At the binary-encounter-Bethe (BEB) theory on Hartree-Fock orbitals with an ωB97M-V threshold level, gaseous ZnMe(tBu) (name: (tert-butyl)(methyl)zinc) (remark: not checked against measurements) shows a total EI cross section (70 eV) of 16.8 Å², a total EI cross section (100 eV) of 16.4 Å², a total EI cross section (200 eV) of 13.2 Å², a total EI cross section (500 eV) of 8.03 Å² and a total EI cross section (1000 eV) of 4.98 Å². At the BEEF-vdW on rev-vdW-DF2 geometries level, an ordered monolayer of the sulfonic acid C8H18O3S (R-SO3H → RSO3* + H*, R = octyl, H* on a surface anion) on clean Cu₂O(111) (remark: not checked against measurements; a non-stoichiometric surface may be more stable; a small difference, which magnifies errors; at one density or more, not every molecule is bonded to the surface; at one density or more, protons moved, so the layer isn't quite the equation's product; at one density or more, includes a rearrangement of the surface) shows a ΔE_rxn per additional molecule for a coverage change from 3.23 to 4.84 nm⁻² (exothermic if negative) of -0.9 eV.